At the ωB97X-D3(BJ) level, gaseous SbO2Br⁺ (doublet, cation of: bromodioxoantimony) shows a harmonic frequency 1 of 6 (lowest to highest) of 118 1/cm, a harmonic frequency 2 of 6 (lowest to highest) of 135 1/cm, a harmonic frequency 3 of 6 (lowest to highest) of 158 1/cm, a harmonic frequency 4 of 6 (lowest to highest) of 319 1/cm, a harmonic frequency 5 of 6 (lowest to highest) of 685 1/cm and a harmonic frequency 6 of 6 (lowest to highest) of 932 1/cm. According to r²SCAN, an O atom (bonded to 2 In and 2 Zn; 3.77 Å from the defect) at an O vacancy holding two H (charge +2; as one H on metal and a hydroxyl; the missing O was bonded to 2 In and 2 Zn; nearest metals Zn at 1.9 Å, Zn at 2.0 Å, In at 2.3 Å, In at 2.7 Å and Ga at 3.5 Å) in InGaZnO₄ (amorphous, low density, 5.24 g/cm³) (remark: not checked against measurements; a learned potential made the glass; without the cell's charged background, about 0.2 eV higher per unit of positive charge; with the core hole its sign may differ) has an initial-state O 1s binding energy relative to the average for oxygen in the defect-free film of 0.43 eV and an initial-state contribution to the O 1s binding energy shift, referenced to the same atom with no defect present of -0.05 eV.